DFT results

| formula | symmetry | case | method | density of states within about 0.2 eV of the Fermi energy [states/eV per atom] |
|---|---|---|---|---|
| WPd4 | I4/m | (001) surface, 7.6 Å film | HISS+SOC | 0.616 |